First-principles data

Within r²SCAN+U, Na2Li3CoO4 (Pnnm, orthorhombic) is found to have a Co 3d orbital occupancy per atom of 6.9, a DOS-weighted average of E − E_VBM over occupied Co 3d states of -4.34 eV, an O 2p orbital occupancy per atom of 5.3 and a DOS-weighted average of E − E_VBM over occupied O 2p states of -2.11 eV.